cubic NbRh2 (space group Fd-3m, No. 227) by MACE-MPA-0 (machine-learned potential) -> vL (polycrystal) 5.544 km s⁻¹, polycrystalline shear wave velocity 2.882 km s⁻¹, Debye temperature (elastic) 384.4 K
Li2CoSnS4 (space group I-42m) by DFT (LDA) -> maximum local spin moment 2.249 Bohr magnetons
trigonal HgZn2Te3 (space group P3m1, No. 156), +2.4% [1-100]/[11-20] shear strain by Stillinger-Weber (force field) (remark: without LO-TO splitting) -> highest phonon wavenumber at q = 0 (without LO–TO splitting) 271 cm^-1
orthorhombic Hf2TiN (space group Immm, No. 71) by DFT-HSE06 -> DOS near EF (about ±0.2 eV) 0.342 states/eV per atom, ⟨vF⟩ 4.950 10⁵ m/s
Sr3PbSe4 (space group P4/mmm), +1% biaxial strain in the (001) plane by DFT-r2SCAN -> volume 31.1 Å³ per atom
cubic TaNb3C4 (space group Pm-3m, No. 221) by DFT-HSE06 -> DOS near EF (about ±0.2 eV) 0.275 states/eV per atom
InSH (space group P-6m2) by DFT-PBEsol -> DOS near EF (about ±0.2 eV) 0.308 states/eV per atom, ⟨vF⟩ 5.387 10⁵ m/s
tetragonal Zn2ScSn (space group P4/mmm, No. 123) by DFT-PBEsol -> Debye temperature (elastic) 357.2 K
monoclinic Ni2AgAu (space group P2/m, No. 10) by PBEsol+DMFT -> largest long-lived d-shell local moment in the paramagnetic state 0.547 Bohr magnetons, maximum equal-time d-shell moment 1.023 Bohr magnetons, ratio of the quasiparticle effective mass to the band mass 3.427
cubic AuZn3 (space group Pm-3m, No. 221), lattice parameters set to AuNi3 values by PET-OMat-S (machine-learned potential) (remark: without LO-TO splitting) -> highest phonon wavenumber at q = 0 (without LO–TO splitting) 267 cm^-1
LuIrCoIn (space group Imm2) by DFT-r2SCAN -> DOS near EF (about ±0.4 eV) 0.437 states/eV per atom
tetragonal La2Pt (space group I4/mcm, No. 140) by DFT-r2SCAN -> DOS near EF (about ±0.2 eV) 1.041 states/eV per atom, Drude plasma energy ħω_p averaged over directions 3.734 eV, in-plane Drude plasma frequency 3.248 eV, c-axis Drude plasma frequency 4.553 eV, orientationally averaged ρλ figure of merit 15.69 10⁻¹⁶ Ω m², product of resistivity and electron mean free path in the ab plane 18.42 10⁻¹⁶ Ω m²
LaNiSb (space group F-43m) by DFT (LDA) -> volume 22.5 Å³ per atom
AlGaSi2O6 (space group P31m) by r²SCAN+D3(BJ)-ATM -> mean high-frequency relative permittivity 3.124, zero-frequency electronic refractive index (directional average) 1.767, birefringence (ne − no) 0.012
cubic MnAl (space group Pm-3m, No. 221) by DFT-PBEsol -> volume 12.4 Å³ per atom
rhombohedral Mo3WO6 (space group R3, No. 146) by DFT (LDA) (remark: doubtful: it includes the strain energy of another functional's geometry) -> mixing energy relative to Mo2O3 and W2O3 in the R-3c structure -5.826 meV/atom
NaRhBr6 (space group R-3) by WC -> DOS near EF (about ±0.2 eV) 0.846 states/eV per atom, Voigt–Reuss–Hill shear modulus 7.40 GPa, VRH-averaged elastic modulus E 20.08 GPa, elastic constant C11 36.13 GPa, elastic constant C12 17.01 GPa, elastic constant C13 14.64 GPa
Sr4SnTe5 (space group R-3m) by WC (remark: doubtful: it includes the strain energy of another functional's geometry) -> formation energy from the elements -1.44 eV/atom
Mg4S2SeTe (space group Cm) by MACE-MPA-0 (machine-learned potential) -> wavenumber of the lowest-lying optical phonon at the Brillouin zone centre (negative if imaginary) 53.02 cm^-1
trigonal Hg6SeTe5 (space group P3m1, No. 156) by DFT-PBEsol -> formation energy from the elements -0.14 eV/atom
orthorhombic HfPt (space group Pmma, No. 51) by PET-OMat-S (machine-learned potential) -> wavenumber of the lowest-lying optical phonon at the Brillouin zone centre (negative if imaginary) 40.47 cm^-1
triclinic Mg2PbSiPAs3 (space group P1, No. 1) by DFT (LDA) (remark: doubtful: it includes the strain energy of another functional's geometry) -> formation energy from the elements -0.22 eV/atom
Ca3Al2Se6 (space group R3) by DFT-PBEsol -> formation energy from the elements -1.33 eV/atom
cubic Cs2NaAlBr6 (space group Fm-3m, No. 225) by DFT-PBEsol -> volume 31.5 Å³ per atom